Calculated properties

Task: estimate the PET-MAD-S 1.6 (machine-learned potential) result for 2H-copper(I) gallium oxide in P6_3/mmc, No. 194 (biaxially strained by +1% in the (0001) plane).
Answer: strain-induced change in total energy 2.002 meV atom⁻¹ and average in-plane stress (tensile positive) 2.886 GPa